Calculated properties

When Ru4Ba4AsP3 in I4mm is calculated with PBEsol, the density of electronic states g(E) within roughly 0.4 eV on either side of the Fermi level is 0.655 states/eV per atom, the GH is 21.15 GPa, the Young's modulus (Voigt–Reuss–Hill average) is 52.95 GPa, the max. Γ phonon freq. (computed cell) is 378.5 cm-1, the enthalpy of mixing ΔH_mix from the P4/nmm end members BaRuP and BaRuAs is 1.681 meV atom⁻¹ and the νH is 0.252. When a neutral C interstitial in MnPd6Al in P4/mmm (32-atom cell) is calculated with r2SCAN, the density of electronic states g(E) within roughly 0.4 eV on either side of the Fermi level is 0.652 states/eV per atom, the spin polarization ratio near the Fermi energy is 0.71 %, the total spin magnetic moment of the cell is 17.41 Bohr magnetons and the maximum local spin moment is 4.220 Bohr magnetons. When MgVF6 in R-3 is calculated with optB88-vdW, the density of electronic states g(E) within roughly 0.4 eV on either side of the Fermi level is 0.504 states/eV per atom, the spin polarization ratio near the Fermi energy is 99.86 % and the maximum local spin moment is 0.937 Bohr magnetons. We ran r2SCAN on MnNiZn6 in P4/mmm and found that its density of electronic states g(E) within roughly 0.4 eV on either side of the Fermi level is 0.318 states/eV per atom, its spin polarization ratio near the Fermi energy is -8.85 % and its maximum local spin moment is 3.425 Bohr magnetons. We ran r2SCAN on a V_Si× center (site 4 of 6) in Si11C in P-4m2 (48-atom cell) and found that its density of electronic states g(E) within roughly 0.4 eV on either side of the Fermi level is 0.115 states/eV per atom. We ran HISS on NiPt4Sr2Si3 in P-4m2 and found that its density of electronic states g(E) within roughly 0.4 eV on either side of the Fermi level is 0.436 states/eV per atom. When OsSi (osmium monosilicide) in Pm-3m is calculated with vdW-DF2, the density of electronic states g(E) within roughly 0.4 eV on either side of the Fermi level is 0.160 states/eV per atom. We ran r2SCAN on a V_Pd× center in CuPt-type AgPd (32-atom cell) and found that its density of electronic states g(E) within roughly 0.4 eV on either side of the Fermi level is 0.439 states/eV per atom.